Simulation summary

At the DFT-r2SCAN level, Mg2Ni3Ge (R-3m) shows an elastic tensor component C11 of 230 GPa, an elastic tensor component C12 of 68.5 GPa, an elastic tensor component C13 of 80.7 GPa, an elastic tensor component C33 of 272 GPa, an elastic tensor component C44 of 65.2 GPa and an elastic tensor component C14 of 13.3 GPa.